| Compound | Symmetry | System | Method | Average nearest-neighbor distance ⟨dNN⟩ [Å] | z_max − z_min of the slab's atomic positions [Å] | min. internuclear distance [Å] |
|---|---|---|---|---|---|---|
| WSiC2 | R3m, No. 160 | (11-20) surface, 4.6 Å slab | PBEsol | 1.870 | 3.270 | 1.805 |